Simulation summary

## V_O near the a-HfO2/a-In2O3 interface, 5.4 Å into the amorphous HfO2 from interface 1, total charge +1, reaction: H in the O vacancy → the vacancy + H on a nearby anion
r²SCAN + transition-state theory with a kT/h prefactor results
remark: one path at one site in one model; the products have a lower arrangement; not checked against measurements
log10 k_r (s⁻¹, ZPE-corrected, T = 125 °C): 10.6
log10 k_r (s⁻¹, ZPE-corrected, T = 400 °C): 11.7

## V_O near the a-HfO2/a-InGaZnO4 interface, 5.6 Å into the amorphous HfO2 from interface 2, total charge +2, reaction: H in the O vacancy + H on a nearby anion → the vacancy + H2
r²SCAN + transition-state theory with a kT/h prefactor results
remark: one path at one site in one model; the H2 is bound to the site; an end point may not be fully relaxed; may include a change elsewhere in the stack; the path dips below its end; not checked against measurements
log10 k_r (s⁻¹, ZPE-corrected, T = 125 °C): 2.5
log10 k_r (s⁻¹, ZPE-corrected, T = 400 °C): 7.0

## an O vacancy near the interface of HfO2/SiO2 on Si0.75Ge0.25(001) strained to Si, 0.7 Å into the amorphous SiO2 from interface 1, the upper (001) face of Si0.75Ge0.25 against SiO2, total charge +1, reaction: among the atoms of Si-H-Si, a step that breaks Si-H and forms Si-Si and O-H
HSE06 + transition-state theory with a kT/h prefactor results
remark: one path at one site in one model; a more direct path may be much lower; the products have a lower arrangement; not checked against measurements
log10 k_r (s⁻¹, ZPE-corrected, T = 125 °C): -2.8
log10 k_r (s⁻¹, ZPE-corrected, T = 400 °C): 3.8

## an N vacancy near the interface of Al2O3 on Al0.25Ga0.75N(0001), 4.0 Å into the Al0.25Ga0.75N from interface 1, the Ga face, (0001), of Al0.25Ga0.75N against Al2O3, total charge +2, reaction: H in the N vacancy → the vacancy + H on a nearby anion
r²SCAN + transition-state theory with a kT/h prefactor results
remark: one path at one site in one model; the products have a lower arrangement; not checked against measurements
log10 k_r (s⁻¹, ZPE-corrected, T = 125 °C): 6.1
log10 k_r (s⁻¹, ZPE-corrected, T = 400 °C): 9.1

## an O vacancy near the interface of amorphous Al2O3 on bixbyite In2O3(001), 4.7 Å into the bixbyite In2O3 from interface 1, total charge 0, reaction: the O vacancy + H2 → 2 H on its cations
HISS + transition-state theory with a kT/h prefactor results
remark: one path at one site in one model; an end point may not be fully relaxed; not checked against measurements
log10 k_r (s⁻¹, ZPE-corrected, T = 125 °C): -6.7
log10 k_r (s⁻¹, ZPE-corrected, T = 400 °C): 1.5

## a Ge dangling bond (backed by three Ge) near the interface of GeO2 on Ge(001), 1.5 Å into the Ge from interface 2, total charge 0, reaction: Ge• + HF → Ge-F + H
RPBE + transition-state theory with a kT/h prefactor results
remark: one path at one site in one model; the released atom ends up bonded, not free; more than one step, with one saddle converged; not checked against measurements
log10 k_r (s⁻¹, ZPE-corrected, T = 125 °C): 5.7
log10 k_r (s⁻¹, ZPE-corrected, T = 400 °C): 8.9

## Ge dangling bond back-bonded to three Ge atoms near the SiO2/Ge(001) interface, 0.7 Å into the Ge from interface 1, total charge +1, reaction: Ge-H + H on an anion → bare Ge + H2
HSE06 + transition-state theory with a kT/h prefactor results
remark: one path at one site in one model; not checked against measurements
log10 k_r (s⁻¹, ZPE-corrected, T = 125 °C): 9.1
log10 k_r (s⁻¹, ZPE-corrected, T = 400 °C): 10.9

## regular O atom near the interface of amorphous Al2O3 on β-Ga2O3(-201), 1.4 Å into the amorphous Al2O3 from interface 1, total charge +1, reaction: O-H → H on another O, sought towards the channel's middle
r²SCAN + transition-state theory with a kT/h prefactor results
remark: one path at one site in one model; not checked against measurements
log10 k_r (s⁻¹, ZPE-corrected, T = 125 °C): 8.4
log10 k_r (s⁻¹, ZPE-corrected, T = 400 °C): 10.5

## threefold-coordinated Ga atom with one dangling bond and three N neighbours, near the interface between SiO2 and the polar faces of Al0.25Ga0.75N, 0.6 Å into the Al0.25Ga0.75N from interface 1, the metal face, (0001), of Al0.25Ga0.75N against SiO2, total charge +1, reaction: Ga-H + H on an anion → bare Ga + H2
HSE06 + transition-state theory with a kT/h prefactor results
remark: one path at one site in one model; not checked against measurements
log10 k_r (s⁻¹, ZPE-corrected, T = 125 °C): 10.2
log10 k_r (s⁻¹, ZPE-corrected, T = 400 °C): 11.5

## a regular Si-Si bond near the interface of SiO2 on Si0.75Ge0.25(001) strained to Si, 1.6 Å into the Si0.75Ge0.25 from interface 1, total charge 0, reaction: Si-Si + H2 → Si-H + H-Si
HISS + transition-state theory with a kT/h prefactor results
remark: one path at one site in one model; not checked against measurements
log10 k_r (s⁻¹, ZPE-corrected, T = 125 °C): -9.9
log10 k_r (s⁻¹, ZPE-corrected, T = 400 °C): -0.3

## Ga DB (As_2O back-bonded) near Al2O3/GaAs(001) with Ga termination, 0.8 Å into the GaAs from interface 1, the upper cation-terminated (001) face of GaAs against Al2O3, total charge +1, reaction: Ga-H + H in a bond of the channel → bare Ga + H2
HISS + transition-state theory with a kT/h prefactor results
remark: one path at one site in one model; the bonds that change differ from those named; not checked against measurements
log10 k_r (s⁻¹, ZPE-corrected, T = 125 °C): -1.5
log10 k_r (s⁻¹, ZPE-corrected, T = 400 °C): 4.6

## V_O close to the interface in SiO2/Si(001) model 2, 1.4 Å into the amorphous SiO2 from interface 1, total charge 0, reaction: Si-Si + H2O → Si-OH + H-Si
r²SCAN+rVV10 + transition-state theory with a kT/h prefactor results
remark: one path at one site in one model; not checked against measurements
log10 k_r (s⁻¹, ZPE-corrected, T = 125 °C): -15.9
log10 k_r (s⁻¹, ZPE-corrected, T = 400 °C): -3.9

## a Si dangling bond (backed by two Si and one O) near the interface of HfO2/SiO2 on Si(001), 0.6 Å into the Si from interface 1, the upper (001) face of Si against SiO2, total charge 0, reaction: Si-H + H2O → Si-OH + H2
HSE06 + transition-state theory with a kT/h prefactor results
remark: one path at one site in one model; the products have a lower arrangement; not checked against measurements
log10 k_r (s⁻¹, ZPE-corrected, T = 125 °C): -7.3
log10 k_r (s⁻¹, ZPE-corrected, T = 400 °C): 1.2

## an O vacancy near the interface of amorphous Al2O3 on amorphous InGaZnO4, 0.2 Å into the amorphous InGaZnO4 from interface 1, total charge +1, reaction: H in the O vacancy → the vacancy + H on a nearby anion
HSE06 + transition-state theory with a kT/h prefactor results
remark: one path at one site in one model; the products have a lower arrangement; not checked against measurements
log10 k_r (s⁻¹, ZPE-corrected, T = 125 °C): -0.5
log10 k_r (s⁻¹, ZPE-corrected, T = 400 °C): 5.2

## an O vacancy near the interface of Al2SiO5 on GaN(0001), 0.8 Å into the amorphous Al2SiO5 from interface 1, the Ga face, (0001), of GaN against Al2SiO5, total charge +1, reaction: H in the O vacancy → the vacancy + H on a nearby anion
HSE06 + transition-state theory with a kT/h prefactor results
remark: one path at one site in one model; the products have a lower arrangement; not checked against measurements
log10 k_r (s⁻¹, ZPE-corrected, T = 125 °C): -0.5
log10 k_r (s⁻¹, ZPE-corrected, T = 400 °C): 5.2

## V_O near the a-Al2O3/a-In3GaZn2O8 interface, 2.1 Å into the amorphous Al2O3 from interface 2, total charge +1, reaction: H in the O vacancy → the vacancy + H on a nearby anion
HSE06 + transition-state theory with a kT/h prefactor results
remark: one path at one site in one model; the products have a lower arrangement; not checked against measurements
log10 k_r (s⁻¹, ZPE-corrected, T = 125 °C): 7.4
log10 k_r (s⁻¹, ZPE-corrected, T = 400 °C): 9.9